First-principles data

Crystal	System	Functional	Remark	Result
amorphous InGaZnO4 (cooled at 3 K/ps)	In atom (bonded to 6 O; 3.91 Å from the defect) at interstitial H (charge +1; as a hydroxyl; nearest metals Zn at 2.4 Å, In at 2.7 Å, Zn at 2.9 Å, Ga at 3.0 Å and Zn at 3.0 Å)	HSE06 on r2SCAN geometries	such values missed their lab check, which had only other elements; a learned potential made the glass; includes a lasting rearrangement of the glass	quadrupole coupling C_Q of ¹¹⁵In -119 MHz
amorphous In-Ga-Zn oxide (In:Ga:Zn = 4:1:1)	In atom (bonded to 6 O; to 5 O without the defect; 3.92 Å from the defect) at an O vacancy (charge +2; the missing O was bonded to 2 In and 1 Ga; nearest metals In at 2.1 Å, In at 2.2 Å, Ga at 2.2 Å, In at 3.2 Å and In at 3.9 Å)	r²SCAN	such values missed their lab check, which had only other elements; a learned potential made the glass	quadrupole coupling C_Q of ¹¹⁵In 301 MHz; field-gradient asymmetry η 0.35
amorphous In-Ga-Zn oxide (In:Ga:Zn = 3:1:1)	In atom (bonded to 7 O; 2.36 Å from the defect) at interstitial H (charge -1; as a hydroxyl; nearest metals In at 2.4 Å, In at 2.5 Å, In at 2.9 Å, Ga at 2.9 Å and Ga at 3.3 Å)	HSE06 on r2SCAN geometries	such values missed their lab check, which had only other elements; a learned potential made the glass; metals trap two of the electrons, and in HSE06 such forms are almost never as stable as charge +1; the sign means little, as η is near 1	quadrupole coupling C_Q of ¹¹⁵In -278 MHz
a-In–Ga–Zn–O with cation ratio In:Ga:Zn = 5:1:3	In atom (with a share of the trapped electrons; neighbours O at 2.08, 2.10 and 2.20 Å; nearest metal Zn at 2.64 Å; 3.13 Å from the defect) at interstitial H (charge -1; as a hydroxyl; nearest metals Ga at 2.4 Å, Ga at 2.5 Å, In at 2.6 Å, Zn at 3.0 Å and In at 3.1 Å)	HSE06 on r2SCAN geometries	such values missed their lab check, which had only other elements; a learned potential made the glass; it may ionize in a larger cell; metals trap two of the electrons, and in HSE06 such forms are almost never as stable as charge +1; includes a lasting rearrangement of the glass	quadrupole coupling C_Q of ¹¹⁵In 260 MHz; field-gradient asymmetry η 0.63
amorphous In-Ga-Zn oxide (In:Ga:Zn = 4:2:3)	In atom (bonded to 6 O; 2.81 Å from the defect) at interstitial H (charge -1; as a hydroxyl; nearest metals Zn at 2.3 Å, Zn at 2.5 Å, Zn at 2.7 Å, In at 2.7 Å and In at 2.8 Å)	HSE06 on r2SCAN geometries	such values missed their lab check, which had only other elements; a learned potential made the glass; it may ionize in a larger cell; metals trap two of the electrons, and in HSE06 such forms are almost never as stable as charge +1	quadrupole coupling C_Q of ¹¹⁵In 200 MHz
a-In–Ga–Zn–O with cation ratio In:Ga:Zn = 2:1:1	In atom (bonded to 5 O and 1 H; to 6 O without the defect; 1.89 Å from the defect) at an O vacancy holding two H (charge 0; as two H on metals; the missing O was bonded to 1 In, 1 Ga and 1 Zn; nearest metals Zn at 1.5 Å, Ga at 2.0 Å, In at 2.2 Å, Ga at 2.8 Å and Zn at 3.7 Å)	LAK on r2SCAN geometries	such values missed their lab check, which had only other elements; a learned potential made the glass	quadrupole coupling C_Q of ¹¹⁵In 165 MHz
a-In–Ga–Zn–O with cation ratio In:Ga:Zn = 10:1:1	In atom (bonded to 6 O; to 5 O without the defect; 3.04 Å from the defect) at an O vacancy holding one H (charge -1; as H on metal; the missing O was bonded to 4 In; nearest metals In at 1.7 Å, In at 1.9 Å, In at 2.2 Å, In at 3.1 Å and In at 3.7 Å)	HSE06 on r2SCAN geometries	such values missed their lab check, which had only other elements; a learned potential made the glass; it may ionize in a larger cell; metals trap two of the electrons, and in HSE06 such forms are almost never as stable as charge +1	quadrupole coupling C_Q of ¹¹⁵In -288 MHz
amorphous InGaO_x (In/Ga = 3/1)	In atom (bonded to 6 O; to 7 O without the defect; 3.97 Å from the defect) at interstitial H (charge -1; as H on metal; nearest metals In at 1.8 Å, In at 2.1 Å, In at 3.1 Å, In at 3.5 Å and In at 3.7 Å)	HSE06 on r2SCAN geometries	such values missed their lab check, which had only other elements; a learned potential made the glass; usually not the lowest form at this charge	quadrupole coupling C_Q of ¹¹⁵In -101 MHz
amorphous form of In$_{2}$O$_{3}$	In atom (bonded to 6 O; 3.98 Å from the defect) at interstitial H (charge -1; as a hydroxyl; nearest metals In at 2.5 Å, In at 2.5 Å, In at 2.6 Å, In at 2.8 Å and In at 2.8 Å)	HSE06 on r2SCAN geometries	such values missed their lab check, which had only other elements; a learned potential made the glass; it may ionize in a larger cell; metals trap two of the electrons, and in HSE06 such forms are almost never as stable as charge +1; includes a lasting rearrangement of the glass	quadrupole coupling C_Q of ¹¹⁵In -230 MHz
amorphous In-Ga-Zn oxide (In:Ga:Zn = 2:2:1)	In atom (bonded to 5 O; 3.58 Å from the defect) at interstitial H (charge -1; as a hydroxyl; nearest metals In at 2.5 Å, Zn at 2.5 Å, In at 2.9 Å, Zn at 3.0 Å and In at 3.2 Å)	r²SCAN	such values missed their lab check, which had only other elements; a learned potential made the glass; metals trap two of the electrons, and in HSE06 such forms are almost never as stable as charge +1; includes a lasting rearrangement of the glass	quadrupole coupling C_Q of ¹¹⁵In 205 MHz; field-gradient asymmetry η 0.78
amorphous In-Ga oxide (In:Ga = 2:1)	In atom (with a share of the trapped electrons; neighbours O at 2.17, 2.19, 2.22 and 2.29 Å; nearest metal In at 2.97 Å; 3.59 Å from the defect) at interstitial H (charge -1; as a hydroxyl; nearest metals In at 2.4 Å, In at 2.6 Å, In at 2.7 Å, In at 2.8 Å and Ga at 3.1 Å)	LAK on r2SCAN geometries	such values missed their lab check, which had only other elements; a learned potential made the glass; metals trap two of the electrons, and in HSE06 such forms are almost never as stable as charge +1; the sign means little, as η is near 1	quadrupole coupling C_Q of ¹¹⁵In 105 MHz; field-gradient asymmetry η 0.87
amorphous InZnO_x (In/Zn = 1/2)	In atom (bonded to 5 O; to 6 O without the defect; 3.33 Å from the defect) at interstitial H (charge -1; as H on metal; nearest metals Zn at 1.6 Å, Zn at 1.8 Å, Zn at 2.3 Å, Zn at 3.1 Å and In at 3.3 Å)	HSE06 on r2SCAN geometries	such values missed their lab check, which had only other elements; a learned potential made the glass; usually not the lowest form at this charge; includes a lasting rearrangement of the glass	quadrupole coupling C_Q of ¹¹⁵In 96 MHz
a-In–Ga–Zn–O with cation ratio In:Ga:Zn = 2:1:2	In atom (bonded to 5 O at 2.05 to 2.27 Å), pristine, quenched model 4	HSE06 on r2SCAN geometries	such values missed their lab check, which had only other elements; a learned potential made the glass	quadrupole coupling C_Q of ¹¹⁵In 267 MHz